First-principles data

When V_K⁰ in CuK2P (space group Cmcm) (supercell size: 32 atoms, reference: pure elements) is calculated with r2SCAN+D3(BJ), the defect formation energy is 1.39 eV. When In_Y⁰ in InSc2YN4 (space group P2/m) (supercell size: 32 atoms, reference: pure elements) is calculated with hybrid DFT (HSE06) (remark: doubtful: it includes the strain energy of another functional's geometry), the defect formation energy is 4.25 eV.